Simulation summary

We ran LAK on r²SCAN geometries on ZnO (P63mc) with Mo on 1.39% of the Zn sites (5.9×10²⁰ cm⁻³) (periodic array of neutral dopants, at the undoped r2SCAN lattice, site symmetry 3m, no spin-orbit coupling) (remark: the same calculation in HSE06 missed its lab check) and found that its optical effective mass of electrons m*_opt is 0.480 m_0 and its Drude plasma frequency is 1.84 eV.
When CdTe (F-43m) with Br on 6.25% of the Te sites (9.0×10²⁰ cm⁻³) (periodic array of neutral dopants, at the undoped r2SCAN+rVV10 lattice, no spin-orbit coupling) is calculated with r2SCAN (remark: the same calculation in HSE06 missed its lab check; the sampled k-points may miss some valleys), the optical effective mass of electrons m*_opt is 0.376 m_0 and the Drude plasma frequency is 1.82 eV.
We ran r2SCAN on wurtzite CdSe (P63mc) with Ga on 6.25% of the Cd sites (1.1×10²¹ cm⁻³) (periodic array of neutral dopants, at the undoped r2SCAN+rVV10 lattice, no spin-orbit coupling) (remark: the same calculation in HSE06 missed its lab check; the mass is rough, as the band is strongly mixed) and found that its optical effective mass of electrons m*_opt is 0.482 m_0 and its Drude plasma frequency is 1.77 eV.